formula	space group	case	method	remark	result
Pd	Fm-3m	F migration by the interstitial mechanism, at the highest saddle for diffusion in three dimensions, F next to 4 Pd	r²SCAN	run without spin, though r2SCAN would give the crystal moments; rough, from a coarse k-mesh	V_rel 16.9 Å3
wurtzite ZnO	P63mc	S_O-Ag_Zn, most stable configuration of each charge state	HSE	not checked against measurements	relaxation volume (charge state -1, electron reservoir at the VBM) 17.4 Å3; relaxation volume for q = -1, E_F at the CBM 14.8 Å3; slope of defect formation energy vs. (001) biaxial tensile strain, charge state -1, Fermi level at VBM -153 meV/%; lowest slope of formation energy vs. tensile strain among defect orientations, uniaxial stress along [100], charge -1, Fermi level at the valence band maximum -52 meV/%; maximum strain derivative of the defect formation energy over orientations, uniaxial tension along [100], charge state -1, Fermi level at the VBM -39 meV/%
Si2N2O	Cmc21	Au_i, in the energetically most favorable arrangement on its migration route	r²SCAN	a rival form or path lies close; not checked against measurements	relaxation volume (charge state -1, electron reservoir at the VBM) 15.7 Å3; relaxation volume for q = -1, E_F at the CBM 5.0 Å3
wurtzite GaN	P63mc	F on N's site next to Fe on Ga's site, in its lowest form at each charge	DD-r²SCAN	not checked against measurements	relaxation volume (charge state +2, electron reservoir at the VBM) 7.0 Å3; relaxation volume for q = +2, E_F at the CBM 19.1 Å3; slope of defect formation energy vs. (001) biaxial tensile strain, charge state +2, Fermi level at VBM -211 meV/%; lowest slope of formation energy vs. tensile strain among defect orientations, uniaxial stress along [100], charge +2, Fermi level at the valence band maximum -73 meV/%; maximum strain derivative of the defect formation energy over orientations, uniaxial tension along [100], charge state +2, Fermi level at the VBM -68 meV/%